First-principles data

- Sn2Mo2S5Se3 [Cm], sheet, 1 layer: r²SCAN+D3(BJ)-ATM (remark: doubtful) IP 5.62 eV
- In₄GaAs₅(100) slab [I-4], 14.2 Å film: PBEsol+D3 IP 4.63 eV